Simulation summary

formula; symmetry; case; functional; remark; isotropic hyperfine coupling constant of ¹⁷⁷Hf [MHz]; ¹⁷⁷Hf anisotropic hyperfine parameter b (A∥ = a + 2b) [MHz]
polar orthorhombic HfO2; Pca2_1; N-Zr pair (N_O–Zr_Hf), charge 0, spin 1/2, on the O site with 3 Hf at a mean 2.10 Å, about C1 symmetry, nucleus: Hf with 1 N at 2.10 Å and 6 O at 2.11 to 2.24 Å, 2.1 Å from the atom with the most spin; DD-PBE0 on HSE06 geometries; "the electron may be partly the host's own; the isotropic part lacks core polarization"; -24.9; 0.67
HfZrO4; Pc; C on O's site next to Ti on Hf's site, polar orthorhombic phase, Hf and Zr in alternate (001) planes, charge +1, spin 1/2, on the O site with 2 Hf and 1 Zr at a mean 2.11 Å, about C1 symmetry, nucleus: Hf with 6 O at 2.10 to 2.29 Å and 1 C at 2.29 Å, 2.29 Å from the atom with the most spin; DD-PBE0 on HSE06 geometries; "hardly checked against measurements for such a metal; this charge is never the stable one; the isotropic part lacks core polarization"; 57.8; 8.36